Computed values

InGaZnO4 (space group P2/m), Sn on Ga's site next to interstitial F, with its cations ordered, in its lowest form at each charge; HSE06 (remark: the supercell may bias an open shell's anisotropy; not checked against measurements); Fermi level above E_V at which the stable charge state changes between +1 and 0, for a hydrostatic volume change of -1.5%: 0.561 eV; Fermi level above E_V at which the stable charge state changes between +1 and 0, for a hydrostatic volume change of +1.5%: 0.726 eV; defect level E(+1/0) − E_v, (001) biaxial strain of -2%: 0.693 eV; defect level E(+1/0) − E_v, (001) biaxial strain of +2%: 0.549 eV; defect level E(+1/0) − E_v, uniaxially stressed along [100] to -1% strain: 0.646 eV; defect level E(+1/0) − E_v, uniaxially stressed along [100] to +1% strain: 0.643 eV
restructured amorphous SiO2 surface bearing OH groups following uptake of 2.8 HF per nm², 1.45 nm² cell; r2SCAN+rVV10 (remark: a rebuilt layer, which a real surface needn't reach; from a provisional projection; one patch of a glass that a learned potential made); pre-modification mean ICOHP of the back bonds to Si that survive, at surface O that becomes bonded to 1 added H: -8.92 eV; final-state average ICOHP of the unbroken back bonds to Si of surface O atoms having 1 added H neighbors: -9.20 eV